Calculated properties

r2SCAN gives diffusion of the Si self-interstitial along the coincidence interface of Si-terminated CoSi2(111) with N-terminated wurtzite AlN(000-1) (coincidence-site match of 9:13 surface cells, θ = 13.9°, AlN strain 0.7%, 0.7%) (remark: this method missed its lab check; an idealized interface; the defect's lowest form includes an antisite, and might come apart) a lowest-direction migration energy relative to bulk of -1.56 eV and a migration barrier in the easiest direction minus the bulk's, plus the segregation energy of -3.39 eV.
RPBE gives diffusion of the Al self-interstitial along the coincidence interface of CoAl(110) with Si-terminated 3C-SiC(111) (coincidence-site match of 8:11 surface cells, θ = 12.4°, SiC strain 3.1%, -3.3%) (remark: the same calculation in r2SCAN missed its lab check; an idealized interface; metastable, as the host can rebuild around the defect; the host has moments that may be an artifact; not relaxed in its magnetic state; may depend on the cell's width; the defect's lowest form includes an antisite, and might come apart; a path might leave an antisite behind; the interface was relaxed in a higher electronic state) a lowest-direction migration energy relative to bulk of 0.93 eV and a migration barrier in the easiest direction minus the bulk's, plus the segregation energy of -3.76 eV.
r2SCAN+rVV10 predicts that diffusion of the Si self-interstitial along the coincidence interface of Pnma NiSi(010) with two sheets of graphene (4 surface cells on 21 of graphene, rotated 12.6°, with graphene strained by 2.4% and 1%) (remark: the same calculation in r2SCAN missed its lab check; an idealized interface; the defect's lowest form includes an antisite, and might come apart) has a lowest-direction migration energy relative to bulk of -0.49 eV and a migration barrier in the easiest direction minus the bulk's, plus the segregation energy of -3.46 eV.
PBEsol predicts that aluminum self-interstitial diffusion along a symmetrical Σ5 (310)/[001] tilt boundary in CsCl-structured RuAl (remark: not checked against measurements; may depend on the cell's width; the defect's lowest form includes an antisite, and might come apart; a path might leave an antisite behind) has a lowest-direction migration energy relative to bulk of 1.69 eV and a migration barrier in the easiest direction minus the bulk's, plus the segregation energy of -2.83 eV.
r2SCAN gives diffusion of the Si self-interstitial along the coincidence interface of Si-terminated CoSi2(111) with Ta-terminated WC-type TaN(0001) (coincidence-site match of 7:12 surface cells, θ = 10.9°, TaN strain -2.2%, -2.2%) (remark: this method missed its lab check; an idealized interface; may depend on the cell's width; the defect's lowest form includes an antisite, and might come apart) a lowest-direction migration energy relative to bulk of -1.14 eV and a migration barrier in the easiest direction minus the bulk's, plus the segregation energy of -1.88 eV.